First-principles data

Calculations on hexagonal YPtSn in P-62m with PET-OMat-S (machine-learned potential) yield a ΔHf of -1.10 eV per atom.